DFT results

InGeF7 (P21, no. 4) was studied in DFT (r2SCAN), where its mean atomic volume equals 12.2 Å3/atom.
Within DFT (r2SCAN), Hf3TaNi12 (P4/mmm, no. 123) is found to have a ρλ figure of merit along the worst transport axis of 47.0 ×10⁻¹⁶ Ω m².
Within DFT (r2SCAN), ScWRu2 (P4/mmm, no. 123) is found to have an imaginary part of the dielectric constant due to interband transitions at 0.5 eV of 48, an imaginary part of the dielectric constant due to interband transitions at 0.75 eV of 29, an imaginary part of the dielectric constant due to interband transitions at 1 eV of 34, an imaginary part of the dielectric constant due to interband transitions at 1.25 eV of 25, an imaginary part of the dielectric constant due to interband transitions at 1.5 eV of 23 and an imaginary part of the dielectric constant due to interband transitions at 2 eV of 36.
Within DFT (r2SCAN), Sr2InRhO5 (Cmc21, no. 36) is found to have a number of electrons in occupied 2p states per O atom of 5.1 and a normalized first moment of the occupied O 2p projected density of states about the VBM of -3.15 eV.
Within DFT (r2SCAN), Sr2GaGeN (P21/m, no. 11) is found to have a band gap pressure coefficient of -8.6 meV/GPa, a calculated hydrostatic deformation potential of the gap (dE_g/dlnV) of 0.45 eV, a calculated hydrostatic deformation potential of the lowest direct gap (dE/d ln V) of 0.45 eV and a bulk modulus of elasticity of 51.7 GPa.
YBiRuO6 (P-31c, no. 163) was studied in DFT (r2SCAN), where its mean atoms-in-molecules (AIM) basin volume for Y equals 12.4 Å3, its mean atoms-in-molecules (AIM) basin volume for Bi equals 16.7 Å3, its mean atoms-in-molecules (AIM) basin volume for Ru equals 9.7 Å3 and its mean atoms-in-molecules (AIM) basin volume for O equals 13.6 Å3.
Within DFT (r2SCAN), Cu5V2O10 (P21/c) is found to have a bulk modulus B of 59 GPa.
C12H16CuN2O8 (P-1, no. 2) was studied in r²SCAN+rVV10, where its electron m* at 2° relative to the a axis equals 7.1 m_0.
Within r²SCAN+rVV10, C16H11ClN2O4 (P-1) is found to have an electron m* at 2° relative to the a axis of 19 m_0.
NdCo3P2 (Pmmn, no. 59) was studied in DFT (r2SCAN), where its mean atoms-in-molecules (AIM) basin volume for Nd equals 16.9 Å3, its mean atoms-in-molecules (AIM) basin volume for Co equals 11.4 Å3 and its mean atoms-in-molecules (AIM) basin volume for P equals 15.4 Å3.
CaCuBi2 (P4/nmm, no. 129) was studied in r²SCAN+rVV10, where its bandwidth of hyperbolic dispersion equals 0.08 eV and its average interband ε₂ between 800 and 2500 nm equals 36.
Within r²SCAN+rVV10, C10H11NO3S (P-1, no. 2) is found to have a formation energy of -0.24 eV per atom.
Within DFT (r2SCAN), Ca2FeGe2 (C2/m) is found to have a maximum integrated spin magnetization within an atomic sphere of 2.84 Bohr magnetons.
Au8Zn2Si (Immm, no. 71) was studied in DFT (r2SCAN), where its ρλ figure of merit along the worst transport axis equals 14.2 ×10⁻¹⁶ Ω m².
Ta2WGe6 (C222) was studied in DFT (r2SCAN), where its G equals 121 GPa, its Young's modulus E equals 293 GPa, its Poisson coefficient equals 0.21, its density equals 11.5 g cm⁻³, its bulk modulus of elasticity equals 169 GPa and its universal anisotropy index (5G_V/G_R + K_V/K_R − 6) equals 0.09.
Within hybrid DFT (HSE06), K3Ca2PtO6 (C2/m, no. 12) is found to have a calculated energy gap of 0.98 eV.